thallium tin oxide Tl2SnO3 (Pnma, #62) by r2SCAN meta-GGA -> E_f -1.22 eV atom⁻¹
rubidium zinc oxide Rb2Zn2O3 (C2/m, #12) by r2SCAN meta-GGA -> E_f -1.48 eV atom⁻¹
MgCaLiSiN3 (C2/m, #12) by r2SCAN meta-GGA -> E_f -1.20 eV atom⁻¹
Li3ScAs2 (P-3m1) by r2SCAN meta-GGA -> E_f -1.05 eV atom⁻¹